Calculated properties

Q: What does DD-PBE0 on HSE06 geometries give for N_Si-Sn_Si in diamond cubic elemental silicon (charge 0, spin 1/2, about C3v symmetry, nucleus: Si with 4 Si at 2.34 to 2.36 Å, 3.94 Å from the atom with the most spin, mean of 3 alike)?
A: The net spin on the atom (in its Voronoi cell) is 0.025 electrons.

Q: What does DD-PBE0 on HSE06 geometries give for Cl_C-H_i in 4H-carborundum (4H polytype, charge -1, spin 1/2, on the hexagonal site of C, about C1 symmetry, nucleus: Si with 3 C at 1.83 to 1.84 Å, 1 Cl at 2.47 Å and 2 Si at 2.64 Å, with the most spin)?
A: The net spin on the atom (in its Voronoi cell) is 0.294 electrons.

Q: What does PBEsol on HSE06 geometries give for In_Hf-V_O in baddeleyite-type hafnium(IV) oxide (charge +2, spin 1/2, on the O site with 3 Hf at a mean 2.08 Å, about C1 symmetry, nucleus: Hf with 7 O at 2.04 to 2.27 Å, 2.27 Å from the atom with the most spin)?
A: The net spin on the atom (in its Voronoi cell) is -0.009 electrons.